First-principles data

Q: What does r2SCAN on r2SCAN+rVV10 geometries give for 2H-MoSe2 (P63/mmc) with W on 4.17% of the Mo sites (6.7×10²⁰ cm⁻³) (bulk layered crystal, periodic array of neutral dopants, at the undoped r2SCAN+rVV10 lattice, no spin-orbit coupling) (remark: not checked against measurements)?
A: The K→H conduction valley energy at fraction 0.25 relative to the conduction band edge (undoped host) is 0.179 eV, the doping-induced change in the energy of the electron valley at 0.25 along the K→H line above the conduction band edge is 0.003 eV, the undoped-host depth of the valence-band extremum at K below the valence-band edge is 0.323 eV and the change upon doping in how far the K valence valley lies below the VBM is -0.003 eV.

Q: What does LAK on r2SCAN+rVV10 geometries give for 2H-stacked MoSe2 (P63/mmc) in which sulfur substitutes for 1% of the selenium atoms (impurity density 3.2×10²⁰ cm⁻³) (layered bulk crystal, periodic neutral dopants, pristine r2SCAN+rVV10 cell, no SOC) (remark: not checked against measurements)?
A: The K→H conduction valley energy at fraction 0.25 relative to the conduction band edge (undoped host) is 0.172 eV, the doping-induced change in the energy of the electron valley at 0.25 along the K→H line above the conduction band edge is -0.010 eV, the undoped-host depth of the valence-band extremum at K below the valence-band edge is 0.315 eV and the change upon doping in how far the K valence valley lies below the VBM is 0.007 eV.

Q: What does TASK on r2SCAN+rVV10 geometries give for 2H-WSe2 (P63/mmc) with P on 2.08% of the Se sites (6.7×10²⁰ cm⁻³) (bulk layered crystal, periodic array of neutral dopants, at the undoped r2SCAN+rVV10 lattice, no spin-orbit coupling) (remark: not checked against measurements)?
A: The K→H conduction valley energy at fraction 0.25 relative to the conduction band edge (undoped host) is 0.096 eV, the doping-induced change in the energy of the electron valley at 0.25 along the K→H line above the conduction band edge is -0.021 eV, the undoped-host depth of the valence-band extremum at K below the valence-band edge is 0.222 eV and the change upon doping in how far the K valence valley lies below the VBM is 0.055 eV.

Q: What does LAK on r2SCAN+rVV10 geometries give for 2H-stacked WSe2 (P63/mmc) in which chlorine substitutes for 1.56% of the selenium atoms (impurity density 5.0×10²⁰ cm⁻³) (layered bulk crystal, periodic neutral dopants, pristine r2SCAN+rVV10 cell, no SOC) (remark: not checked against measurements)?
A: The K→H conduction valley energy at fraction 0.25 relative to the conduction band edge (undoped host) is 0.263 eV, the doping-induced change in the energy of the electron valley at 0.25 along the K→H line above the conduction band edge is 0.048 eV, the undoped-host depth of the valence-band extremum at K below the valence-band edge is 0.223 eV and the change upon doping in how far the K valence valley lies below the VBM is -0.006 eV.